DFT results

According to r2SCAN on HSE06 geometries, Ir on Si's site in alpha-quartz SiO2 in P3221 (charge +2, spin 1/2, about C2 symmetry, nucleus: O with 1 Si at 1.74 Å and 1 Ir at 1.80 Å, 1.8 Å from the atom with the most spin, mean of 2 alike) has a ¹⁷O quadrupole coupling constant of -8.48 MHz and a net spin within the atom's Voronoi cell of 0.129 electrons.

At the DFT (r2SCAN) level, Si_Ta in Ta in P42/mnm (most favorable crystallographically distinct site) (remark: not checked against measurements) shows an E_sol(Si) vs. bulk Si of -1.36 eV.

At the ωB97M-V/SMD//B3LYP-D4 level, the rupture of the Si–N linkage of Si(OH)3-NH2, a molecular model of silicon nitride, by F⁻ together with NH4⁺ in aqueous medium (3 extra explicit H2O, [preassociated etchant] = 1 M, associative mechanism) (remark: this method missed its lab check; the change with temperature is unreliable; ωB97M-V's Si-N barriers are far below those from measured etch rates) shows a Gibbs free energy barrier at 80 °C (largest rise from the reactants or any preceding minimum) of 51.7 kJ mol⁻¹ and a log10 of the Eyring rate constant per bond (s⁻¹) at 80 °C and 1 M preassociated etchant of 5.2.

According to hybrid DFT (HSE06), tetragonal HfO2:Ge (P42/nmc, Ge at 18.8% of cations) (σ = 0, single SQS configuration, Hf26Ge6O64) (remark: not checked against measurements; the tetragonal cell is distorted, and is tetragonal only on average) has a calculated E_gap (counting any defect levels) of 5.69 eV.

According to ωB97X-D3(BJ), gaseous ZrF2(NMe2)⁺ (singlet, cation of: (dimethylamido)difluorozirconium) has a r(Zr-F) (center to ligand) of 1.876 Å, a Zr-N internuclear distance of 1.932 Å, a ∠F–Zr–F of 123 ° and a fluorine–zirconium–nitrogen angle of 111 °.

According to PBEsol ΔSCF on r2SCAN+rVV10 geometries, a C atom (in C2H6N; bonded to 3 H and N; one of 2 alike) of the adsorbed product of the step SiMe3(NMe2) → SiMe3* + NMe2* on clean Cu(111) (coverage = 1.14/nm2) (remark: not checked against measurements; the product may have lower forms) has a C 1s core-level shift vs. C bound to 3 H and N in gas-phase DMATMS after adding the work function of the adsorbate-free surface of -1.33 eV.

At the DFT (r2SCAN) level, wurtzite GaN with 8.33% La on the cation sublattice ((0001) film, in-plane biaxial strain -1%, a single quasi-random Ga44La4N48 configuration) (remark: not checked against measurements) shows a static dielectric constant perpendicular to c at fixed strain of 10.93 and an ε_33^S (static) of 12.42.

According to HSE06 on r2SCAN geometries, an In atom (bonded to 5 O; 3.70 Å from the defect) at interstitial H (charge -1; as H on metal; nearest metals Zn at 1.6 Å, Zn at 1.7 Å, Zn at 2.9 Å, Zn at 3.1 Å and In at 3.3 Å) in low-density amorphous structure of InGaZnO4 at 5.53 grams per cubic centimetre (remark: such values missed their lab check, which had only other elements; a learned potential made the glass; usually not the lowest form at this charge) has a ¹¹⁵In quadrupolar coupling constant C_Q of 301 MHz.

According to DFT (r2SCAN), the H impurity in a Σ13 [001](510) symmetric tilt boundary of BCC Mo (interstitial dopant, areal concentration 1.32×10¹⁸ m⁻²) has a nearest-neighbour H–Mo spacing (minimum) of 1.95 Å, a hydrogen solute charge by Bader partitioning of -0.46 e and an expansion normal to the boundary relative to the clean boundary of 0.02 Å.

At the r2SCAN-D4//ωB97X-D3(BJ) level, the gas-phase reaction WF6 + cyclo[CH2SiH2CH2SiH2] → W(CH2SiH2CH2SiH2F)F5 (second reactant: a molecular model of a carbosilane ring of two Si; surface modeled: a low-k organosilicate) (remark: not checked against measurements) shows a ΔH of reaction at 298 K of -59.4 kJ mol⁻¹.

According to r2SCAN+rVV10, a Ga dangling bond (backed by three N) near the interface of SiO2 on the polar faces of GaN (0.7 Å into the GaN from interface 1, the Ga face, (0001), of GaN against SiO2, total charge 0, reaction: Ga• + H2 → Ga-H + H) (remark: one path at one site in one model; the released atom ends up bonded, not free; the reactants have a lower arrangement; not checked against measurements) has a barrier for the forward reaction of 0.67 eV and a reaction energy of 0.06 eV.

According to scalar-relativistic r2SCAN, a pair of neutral F and Co atoms in vacuum (energetically lowest electronic state obtained) has an energy difference ΔE between the second-lowest and lowest electronic configurations found at a separation of 0.8 Å of 0.25 eV, an energy difference ΔE between the second-lowest and lowest electronic configurations found at a separation of 0.9 Å of 0.71 eV, an energy difference ΔE between the second-lowest and lowest electronic configurations found at a separation of 1 Å of 0.99 eV, an energy difference ΔE between the second-lowest and lowest electronic configurations found at a separation of 1.1 Å of 0.94 eV, an energy difference ΔE between the second-lowest and lowest electronic configurations found at a separation of 1.2 Å of 0.57 eV and an energy difference ΔE between the second-lowest and lowest electronic configurations found at a separation of 1.3 Å of 0.22 eV.

At the rev-vdW-DF2 level, the reaction Ru(C2H5)Cp(CO)2* + H* → RuCp(CO)2* + C2H6* on Ru(0001) precovered with 10.1 H per nm² (1.59 nm² cell) (remark: this method missed its lab check on clean surfaces' barriers; the barrier may be too high, as the path starts above the reactants' lowest state; the search may have missed a lower arrangement of the layer; the clean surface's cell may differ in width) shows a transition-state destabilization relative to the clean surface, both energies referenced to the gas (positive = less stable) of 0.41 eV.

According to ωB97M-V/C-PCM//B3LYP-D4, the cleavage of the Si-N bond in Si(NHSiH3)3-NH2 (Si3N4 cluster model) by aqueous HF in the presence of HCl (3 extra explicit H2O, [preassociated etchant] = 1 M, associative mechanism) (remark: this method missed its lab check; the change with temperature is unreliable; ωB97M-V's Si-N barriers are far below those from measured etch rates) has a log10 of the Eyring rate constant per bond (s⁻¹) at 80 °C and 1 M preassociated etchant of 7.3.

At the HSE06 (partly with r2SCAN force constants) + T-matrix and Boltzmann transport level, Mo_B in zinc-blende BP in F-43m (defects of charge -1 at 1 × 10²⁰ cm⁻³, no scattering by free electrons or holes) (remark: the same calculation in r2SCAN missed its lab check on dopants that give free carriers; from a small supercell, whose images affect the defect strongly) shows an average phonon-defect scattering rate at 1.5 THz of 0.43 ns⁻¹, an average phonon-defect scattering rate at 2 THz of 1.7 ns⁻¹, an average phonon-defect scattering rate at 3 THz of 26 ns⁻¹, an average phonon-defect scattering rate at 4 THz of 650 ns⁻¹, an average phonon-defect scattering rate at 6 THz of 87 ns⁻¹ and an average phonon-defect scattering rate at 8 THz of 160 ns⁻¹.

According to ωB97M-V//ωB97X-D3(BJ), the gas-phase dissociation AlCl(NEtMe)⁻ → Al(NEtMe) + Cl⁻ (remark: not checked against measurements) has an energy change on dissociation at 0 K of 1.47 eV.

According to DFT-PBEsol, the band of the O-H stretch of hydrogen-bonded OH bonded to two Al (2 modes per cell) at the reacting site before the step O-H* + MoCl5 → O-MoCl4* + HCl on (0001)-oriented α-Al2O3 with a hydroxylated surface (15.3 bridging OH sites/nm²) (cell area 1.4 nm²) has a bond length averaged over the stretching bonds of 0.989 Å.

According to transition-state theory on rev-vdW-DF2//r2SCAN+rVV10, MoO2Cl2 adsorbed on a full inhibitor layer of (dimethylamino)trimethylsilane (bound by SiMe3(NMe2) → SiC5H14N* + ½ H2; 1.8 per nm²), less one molecule per cell, on clean Pt(111) (A = 1.67 nm², P = 10 Pa) (remark: not checked against measurements; with estimated vibrations) has a lg θ_eq for molecular adsorption at 400 °C, with no reactions considered of -5.2.

According to PBE0-D3(BJ)//ωB97X-D3(BJ), the gas-phase dissociative ionization e⁻ + BH2(NEt2) → BH(NEt2) + H⁺ + 2 e⁻ (remark: not checked against measurements) has a thermochemical threshold at 0 K of 17.97 eV.

According to DD-RSH-CAM, Ti on Si's site in GeSi3 in P-4m2 (an ordered alloy, on the 2g site with 2 Si + 2 Ge neighbours at a mean 2.38 Å) (remark: this method missed its lab check) has a max. stable charge state q of 0.00 e and a lower limit of the stable charge states of -1 e.

At the HSE06 on r2SCAN geometries level, an O atom (bonded to 3 In; 3.55 Å from the defect) at interstitial H (charge -1; as H on metal; nearest metals In at 2.0 Å, In at 2.0 Å, In at 2.5 Å, In at 3.0 Å and Zn at 3.1 Å) in a-In–Ga–Zn–O with cation ratio In:Ga:Zn = 10:1:1 (remark: such values missed their lab check; a learned potential made the glass; usually not the lowest form at this charge) shows an electric quadrupole coupling constant C_Q of the O-17 nucleus of 4.21 MHz.

At the r2SCAN ΔSCF level, an O atom (neighbours Ga at 1.95 Å (which has 4 O), Zn at 2.05 Å (4 O), Ga at 2.14 Å (3 O), Ga at 2.19 Å (5 O); 2.92 Å from the defect) at an O vacancy (charge 0; the missing O was bonded to 2 Ga and 1 Zn; nearest metals Ga at 1.5 Å, Ga at 1.8 Å, Ga at 3.2 Å, Zn at 3.3 Å and Zn at 3.4 Å) in a-In–Ga–Zn–O with cation ratio In:Ga:Zn = 1:1:2 (remark: not checked against measurements; a learned potential made the glass; includes a lasting rearrangement of the glass) shows an O 1s BE shift vs. mean O BE of the defect-free film of 0.76 eV.

At the hybrid DFT (HSE06) level, polar orthorhombic (Pca21) Hf0.5Zr0.5O2 with Sm on 18.8% of the cation sites and compensating vacancies on 4.69% of the O sites (stress-free, one quasi-random Hf13Zr13Sm6O61 cell, single domain, axis 1 the long one and 3 along the polarization as counted from fluorite) (remark: not checked against measurements; the polar phase is strongly distorted; a more distorted form of the stress-free polar phase is lower) shows an elastic constant C11 of 303 GPa, an elastic constant C22 of 362 GPa, an elastic constant C33 of 359 GPa, an elastic constant C23 of 128 GPa, an elastic constant C13 of 101 GPa and an elastic constant C12 of 122 GPa.

At the r2SCAN+rVV10 level, a rearranged form of bare β-Si3N4(0001), after replacing 2 N by 3 O at 5.3 places per nm² (1.50 nm² surface cell) (remark: a rebuilt layer, which a real surface needn't reach; the slab may be too thin) shows a ΔE_vac vs. the unmodified surface (referenced to the potential deep in the slab) of 1.17 eV.

According to DFT (r2SCAN), Si3Ge (space group P-4m2) in which B replaces 6.25% of the Ge atoms (7.5×10²⁰ cm⁻³) (ordered alloy phase, neutral dopant superlattice, r2SCAN cell parameters of the undoped host, -42m symmetry at the dopant) (remark: not checked against measurements) has a mean nearest-neighbour distance of boron of 2.091 Å, a B offset from the regular lattice position of 0.00 Å and a mean nearest-neighbour distance at the substitution site in the pristine host of 2.396 Å.

At the DFT (r2SCAN) level, P_Hf in monoclinic HfO2 in P21/c (net magnetization 0 μB (q = +1), 1 μB (q = 0), metastable geometry for q = +1) (remark: one charge is never the lowest (negative U); such values missed their lab check) shows a reorganization energy in charge state +1, from the optimized geometry of charge state 0 of 2.21 eV.

According to G0W0 from r2SCAN + r2SCAN relaxation energies, C on F's site in rutile MgF2 in P42/mnm (remark: an unsure finite-size correction; the host's gap may be too narrow; not converged with the cell's size; not checked against measurements) has a (3+/2+) CTL above the VBM of 4.77 eV.

At the r2SCAN+rVV10 with PBEsol's Born charges and ε∞ level, perovskite-structured SrTiO3 ((110) film at -2% biaxial strain, space group Imm2, pseudocubic axes a ≤ b, single domain at 0 K and fixed strain) (remark: this method missed its lab check; functionals disagree on whether it's polar; seems to include a switch that may be irreversible; the cell is polar, so this may be a frozen ferroelectric's response; r2SCAN+rVV10 missed a lab check of how strain shifts anatase's soft mode; omits the quantum motion that keeps real SrTiO3 non-polar) shows a change in out-of-plane polarization from 0 to 1 MV/cm, for the softer sign of the field of 27.22 μC/cm2 and an ESD (1 MV/cm, field normal to film, softer sense) of 5.87 J/cm³.

According to DD-RSH-CAM, Ni on Si's site in 3C-SiC in F-43m has a minimum Ni–C interatomic distance in charge state -2 of 2.03 Å and an off-center distance of the Ni dopant, charge state -2 of 0.04 Å.

At the DFT (r2SCAN) level, a Ge dangling bond (backed by two Si and one Ge) near the interface of SiO2 on relaxed Si0.25Ge0.75(001) (1.4 Å into the Si0.25Ge0.75 from interface 1) (remark: one site in one model; the same calculation in HSE06 failed its lab check on Si and SiC) shows an energy of the 0/-1 transition level relative to the valence-band edge of Si0.25Ge0.75 of 0.29 eV.

At the LAK on r2SCAN geometries level, a Ga atom (with a share of the trapped electrons; neighbours O at 1.92, 1.95 and 2.05 Å; nearest metal In at 2.72 Å; 3.22 Å from the defect) at interstitial H (charge -1; as a hydroxyl; nearest metals Zn at 2.6 Å, In at 2.7 Å, In at 2.8 Å, In at 3.0 Å and Ga at 3.2 Å) in a-In–Ga–Zn–O with cation ratio In:Ga:Zn = 2:2:1 (remark: such values missed their lab check; a learned potential made the glass; metals trap two of the electrons, and in HSE06 such forms are almost never as stable as charge +1; includes a lasting rearrangement of the glass) shows a ⁷¹Ga quadrupolar coupling constant C_Q of -35.3 MHz and a η_Q of 0.36.

According to r2SCAN+rVV10, H2 adsorbed on a full inhibitor layer of aniline (bound by aniline + OH* → C6H6N* + H2O; 2.3 per nm²) on hydroxylated m-ZrO2(-111) with 4.5 bridging OH/nm² (1.33 nm² supercell) (remark: this method missed its lab check on layers' densities and losses) has an energy of molecular adsorption, with negative values meaning bound of -0.08 eV.